{"compound": "(100) silicon with a 2×1 dimer reconstruction and every dimer atom singly F-terminated", "system": "etch step (*Ge)2(*SiF)SiF + HF(g) → (*Ge)(*SiF)SiF2 + *GeH (HF breaking the Si-Ge back bond; Ge in place of two of the site's Si neighbours), cell area 1.18 nm²", "method": "rev-vdW-DF2//r²SCAN+rVV10", "remark": "not checked against measurements", "adsorption energy ΔE_ads of the unreacted species (more negative = more strongly bound) [eV]": -0.33, "energy of reaction (infinitely separated reactants to product) [eV]": -0.55}